First-principles data

Crystal; Symmetry; Method; Longitudinal speed of sound [km/s]; Transverse speed of sound [km/s]; Debye temperature [K]; observed
chalcopyrite CdSnP2; I-42d; revPBE; 4.47; 2.50; 274; Debye temperature 264 K (chalcopyrite)